{"formula": "amorphous InGaZnO₄ with a low mass density of 5.53 g cm⁻³", "case": "Zn atom (bonded to 4 O at 1.85 to 2.06 Å), defect-free, melt-quenched sample 7", "xc": "HSE06 on r2SCAN geometries", "remark": "such values missed their lab check; a learned potential made the glass", "QCC C_Q for Zn-67 [MHz]": -27.2}